Simulation summary

| crystal | space group | theory | calculated E_gap [eV] |
|---|---|---|---|
| C4H8N3O3P | P21 | r²SCAN+rVV10 | 2.7 |